monoclinic strontium lead tin selenide (Sr2Pb3SnSe6) (C2/m, #12) was studied in r²SCAN+rVV10, where its formation energy equals -1.2 eV/atom.
tetragonal MgPd6Bi intermetallic (P4/mmm, #123) was studied in r²SCAN, where its formation energy equals -0.4 eV/atom.
triclinic barium copper fluoride (Ba2Cu2F7) (P-1, #2) was studied in r²SCAN, where its formation energy equals -2.9 eV/atom.
Within r²SCAN, tetragonal MgTa4Ru5 intermetallic (P4/mmm, #123) is found to have a formation energy of -0.4 eV/atom.